r2SCAN meta-GGA gives La2RuRh3As4 (space group P-4m2) a mean interband ε2 from 800 to 2500 nm of 27.

r2SCAN+rVV10 predicts that Rb3Ce2PuS6 (space group C2/m, No. 12) has a hole mass (along b) of 34 m_e.